Simulation summary

Formula; Method; Closest Ir contact distance at the base of the step [Å]; Bader charge at the step's foot [e]; Magnitude of the Hirshfeld spin moment at the step's foot [μ_B]
isolated Ti adatom on Ir(111) at an A step (square microfacet); r²SCAN+rVV10; 2.45; 1.47; 0.00